First-principles data

When InGaPAs in Pm, #6 (+2.4% biaxial strain in the (100) plane, other dimensions held) is calculated with HSE06@PBE, the theoretical smallest direct gap is 0.866 eV.